Within r²SCAN, V₃O₄ (100) in No. 139 is found to have a work function of 3.00 eV. Zr6Ta2NbC2N7 in R-3m was studied in r²SCAN, where its formation energy equals -1.56 eV per atom. Within r²SCAN, Hf₂IrCu (111) in No. 225 is found to have a work function of 3.54 eV. Within HSE, MnRu₂O₆ in No. 162 is found to have a computed band gap of 0.51 eV. Within r²SCAN, InZr₂SiN₅ in No. 11 is found to have a density of 5.84 g/cm³ and a cohesive energy of 5.92 eV/atom. Within r²SCAN, Sc2CrMoN4 in P1 is found to have a net magnetic moment of 0.00 μB per atom. Sn₃Ge₂ in No. 141 was studied in r²SCAN, where its density equals 5.54 g/cm³, its energy above competing phases equals 42 meV/atom, its cohesive energy equals 3.47 eV/atom and its states at Fermi level equals 0.02 per eV per atom. Within HSE, LaCu₃AlTc₃O₁₂ in No. 148 is found to have a computed least direct gap of 2.60 eV, a density of 6.73 g/cm³ and an energy above competing phases of 3 meV/atom.